Simulation summary

| compound | space group | system | method | remark | result |
|---|---|---|---|---|---|
| Bi4SnSiO10 | Cm | - | SevenNet-0+D3(BJ) (machine-learned potential) | - | θD from the mean sound velocity 288.4 K |
| Ca2MgRh3 | P63/mmc | (10-10) surface, 14.2 Å film | vdW-DF3-opt1 | doubtful: it includes the strain energy of another functional's geometry | E_surf 1.42 J m⁻² |